Simulation summary

unmodified cobalt (0001), ordered monolayer of the carboxylic acid C12H25NO2 (R-COOH → RCOO* + ½ H2, R = 11-aminoundecyl), Γ = 3.81 molecules nm⁻², 1/cell | rev-vdW-DF2 (remark: this kind of calculation missed its lab check) | monolayer thickness (top atom of the uncoated surface to top atom of the molecules, excluding H) 13.1 Å